First-principles data

- SiHCl3 adsorbed on bare Mo(110), coverage 0.89 per nm², reacted: split into SiH (on Mo) and 3 × Cl (on Mo), 3 Si-Cl bonds opened: r2SCAN+rVV10 (remark: this method missed its lab check; other products may be lower) reactive chemisorption energy, gas-phase reference (negative = exothermic) -5.76 eV
- Co_4 cluster supported on a WSe2 monolayer, most stable structure located, not reacted with the substrate: r2SCAN+rVV10 (remark: this method missed its lab check; rests on an intact structure that is metastable against reacting with the surface; the reference is hcp Co, though this method puts fcc lower) formation energy per atom with respect to bulk metal 2.42 eV
- isolated Ta atom on bare Si(100) with tilted surface dimers in p(2×2) order: transition-state theory on HSE06//r2SCAN+rVV10 with r2SCAN+rVV10's prefactor (remark: the same calculation in r2SCAN+rVV10 missed its lab check on barriers) k_hop per path along the easiest direction (T = 25 °C) 4e-23 s⁻¹, k_hop per path along the easiest direction (T = 100 °C) 4.5e-16 s⁻¹, k_hop per path along the easiest direction (T = 250 °C) 5e-08 s⁻¹, k_hop per path along the easiest direction (T = 400 °C) 0.0014 s⁻¹
- gas-phase reaction AlH3 + H2O → AlH2(OH) + H2: transition-state theory on CCSD(T)//PBE0-D3(BJ) (remark: not checked against measurements; the reactants first form a complex; the barrier from the reactants' complex may be much higher) log10 of the effective first-order rate constant in s⁻¹ for 100 Pa of coreactant at 200 °C 5.3, log10 of the effective first-order rate constant in s⁻¹ for 100 Pa of coreactant at 300 °C 5.0, log10 of the effective first-order rate constant in s⁻¹ for 100 Pa of coreactant at 400 °C 4.8
- gas-phase reaction Ru(C6H6)(C4H6) → Ru(C4H6) + C6H6, C4H6: butadiene: a collision-limit estimate on ωB97M(2)//PBE0-D3(BJ) (remark: not checked against measurements; far from the other functionals) log₁₀ of the upper-bound high-pressure-limit rate coefficient in s⁻¹ at 200 °C -19.9, log₁₀ of the upper-bound high-pressure-limit rate coefficient in s⁻¹ at 300 °C -13.1, log₁₀ of the upper-bound high-pressure-limit rate coefficient in s⁻¹ at 400 °C -8.4
- amorphous In-Ga-O with In:Ga = 3:1, O atom (bonded to 3 In; to 4 In without the defect; 1.84 Å from the defect) at interstitial H (charge +1; as a hydroxyl; nearest metals In at 2.6 Å, In at 2.7 Å, In at 2.8 Å, In at 2.9 Å and In at 3.0 Å): LAK on r2SCAN geometries (remark: such values missed their lab check; a learned potential made the glass; includes a lasting rearrangement of the glass) ¹⁷O QCC (C_Q) 4.09 MHz
- gaseous GeMe3(acac), name: (acetylacetonato)trimethylgermane: ωB97M-V without VV10//ωB97X-D3(BJ) (remark: not checked against measurements) mean static electronic polarizability volume α′ 20.6 Å3
- Ti-doped polar orthorhombic ZrO2 (Pca2₁) with Ti on 18.8% of cation sites, at zero stress, one Zr26Ti6O64 SQS realization, spatially uniform switching, roles of polar and spacer layers exchanged: r2SCAN+rVV10 average anion displacement relative to the cations 0.474 Å, average dynamical charge per anion along the switching path -1.96 e
- free pair of neutral nitrogen and vanadium atoms, ΔE = E_pair − ΣE_atom, lowest electronic state identified: scalar-relativistic LDA (remark: not checked against measurements) interaction energy ΔE_int at 0.1 Å 11609.6 eV, interaction energy ΔE_int at 0.125 Å 8117.3 eV, interaction energy ΔE_int at 0.15 Å 5945.7 eV, interaction energy ΔE_int at 0.2 Å 3444.2 eV, interaction energy ΔE_int at 0.25 Å 2136.6 eV, interaction energy ΔE_int at 0.3 Å 1405.6 eV
- amorphous In-Zn-O with In:Zn = 2:1, O atom (bonded to 1 In and 3 Zn at 1.91 to 2.13 Å), defect-free, melt-quenched sample 2: r²SCAN (remark: such values missed their lab check; a learned potential made the glass) ¹⁷O QCC (C_Q) 1.26 MHz, electric field gradient asymmetry parameter 0.70
- substitutional Ti on the Al sublattice at the Σ3 (112)/[1-10] STGB in L1_2 Al3Sc, areal solute density 1/1.64 nm⁻²: GGA-PBEsol (remark: not checked against measurements; the cut leaves faces that lie above the crystal's plain ones) effect of solute on work of separation, per solute atom, Rice-Wang (positive = cohesion-enhancing, negative = embrittling), ground-state solute site on either fracture surface 0.38 eV
- gas-phase ion-pair formation e⁻ + Et2O → CH3CH2OCH2⁺ + CH3⁻ + e⁻, parent molecule: diethyl ether: r2SCAN-D4//ωB97X-D3(BJ) (remark: not checked against measurements) 0 K thermochemical threshold energy 10.41 eV
- amorphous SiO2 with 4.1 OH per nm², etch step (*O)3SiF + CH2F2(g) → (*O)2SiF2 + *OCH2F (CH2F2 breaking the Si-O back bond), at the Si that starts bonded to F at 1.58, O at 1.60, O at 1.61 and O at 1.63 Å, whose 1.63 Å bond breaks, 1.45 nm² cell: r2SCAN+rVV10 (remark: one patch of a glass that a learned potential made; one site of one small amorphous model; the reference surface relaxed to a lower form; the surface is metastable, as it has a lower form) calculated HOMO–LUMO gap of the thin slab before the step, including surface states 6.21 eV, calculated Eg of the thin slab at the TS, surface states included 2.06 eV, calculated post-reaction thin-slab bandgap (products adsorbed, surface states included) 6.05 eV
- a-InGaZnO (In:Ga:Zn = 5:1:6), Zn atom (bonded to 4 O; 2.76 Å from the defect) at an O vacancy (charge 0; the missing O was bonded to 1 In, 1 Ga and 2 Zn; nearest metals Ga at 1.5 Å, In at 2.0 Å, Zn at 2.1 Å, Zn at 2.8 Å and Zn at 2.9 Å): r²SCAN (remark: not checked against measurements; a learned potential made the glass; with the core hole its sign may differ) initial-state Zn 1s binding energy relative to the average for zinc in the defect-free film 0.10 eV, initial-state Zn 1s core-level binding energy shift relative to the same atom in the defect-free structure 0.06 eV
- alpha-aluminium oxide, P_O, charge-state-specific ground-state geometry: DD-r2SCAN (remark: the supercell may bias an open shell's anisotropy; not checked against measurements) P_min (q = 0), lowest principal value of the elastic dipole tensor Pij (P > 0 for expansion) 16.1 eV, second-largest principal component of the elastic dipole tensor for charge state 0 (positive if the defect expands the lattice) 29.7 eV, largest principal value of the elastic dipole tensor in charge state 0 (positive for lattice expansion) 39.1 eV
- Pca21-phase Hf0.5Zr0.5O2 doped with 12.5% Al and 6.25% Ce (cation-site basis) and containing 3.12% compensating O vacancies (O-site basis), fully relaxed, single Hf13Zr13Al4Ce2O62 SQS: HSE (remark: not checked against measurements; the polar phase is strongly distorted) calculated electronic band gap (counting any defect levels) 3.64 eV
- cyclo[C(CHCH)CCCHCH]* + O* → cyclo[C(CHC)CCCHCH]* + OH* on Ru(10-15): RPBE//rev-vdW-DF2 (remark: not checked against measurements) reaction energy for separately adsorbed reactants and products 0.01 eV
- gaseous ZrH4, name: zirconium tetrahydride: ωB97M-V//ωB97X-D3(BJ) energy of the rearranged cation relative to the cation at the neutral geometry -2.91 eV, energy of the optimised anion relative to the vertically formed anion -0.18 eV
- the gas-phase dissociation VO(OiPr) → VO + OiPr: B2GP-PLYP-D3(BJ)//ωB97X-D3(BJ) (remark: not checked against measurements) bond dissociation energy D_0 4.08 eV
- a-InGaZnO (In:Ga:Zn = 2:2:1), In atom (bonded to 6 O; 3.56 Å from the defect) at interstitial H (charge -1; as a hydroxyl; nearest metals Ga at 2.7 Å, Zn at 2.7 Å, In at 2.9 Å, In at 2.9 Å and In at 3.1 Å): r²SCAN (remark: such values missed their lab check, which had only other elements; a learned potential made the glass; metals trap two of the electrons, and in HSE06 such forms are almost never as stable as charge +1) ¹¹⁵In nuclear quadrupole coupling constant (C_Q) 204 MHz, electric field gradient asymmetry parameter 0.68
- tetragonal P42/nmc HfO2 with Y substituting 12.5% of the cation sites and charge-compensating vacancies on 3.12% of the O sites, fully relaxed, single Hf28Y4O62 SQS: DFT-LDA (remark: the tetragonal cell is distorted, and is tetragonal only on average) shortest pseudocubic lattice parameter 5.053 Å, middle pseudocubic lattice parameter 5.055 Å, longest edge of the pseudocubic cell 5.070 Å
- amorphous-phase InGaZnO4, H atom (of a hydroxyl; nearest O at 0.989 and 1.70 Å; its O has Zn at 1.99 Å (which has 5 O), Ga at 2.01 Å (5 O), Zn at 2.25 Å (4 O)) at interstitial H (charge +1; as a hydroxyl; nearest metals Ga at 2.5 Å, Zn at 2.5 Å, Zn at 2.7 Å, Ga at 2.7 Å and Ga at 2.8 Å): LAK on r2SCAN geometries (remark: such values missed their lab check, which had only other elements; a learned potential made the glass; includes a lasting rearrangement of the glass) electric quadrupole coupling constant C_Q of the ²H nucleus 0.214 MHz, electric field gradient asymmetry parameter 0.04
- an O vacancy with added F near the interface of amorphous Al2O3 on amorphous In3GaZn2O8, 0.4 Å into the amorphous In3GaZn2O8 from interface 1: r²SCAN (remark: one site in one model; shallow levels aren't counted) stable charge state across the a-In3GaZn2O8 band gap 1 e
- Sc3Ni4Ge4 (space group Immm), r2SCAN structure, axes a < b < c: LAK ballistic conductance per unit area across the (111) plane 0.344 ×10¹⁵ S/m²